With DFT (LDA), we obtain for a neutral H interstitial defect in yttrium gallium antimonide YGa2Sb (space group P4/mmm) (32-atom simulation cell, with respect to the elemental phases) (remark: doubtful: it includes the strain energy of another functional's geometry) a defect formation enthalpy ΔHf of 0.7 eV.
With DFT (LDA), we obtain for the (100) surface of FePd3Cu (space group Cmcm) (5.8 Å film) (remark: doubtful: it includes the strain energy of another functional's geometry) an E_surf of 2.3 J m⁻².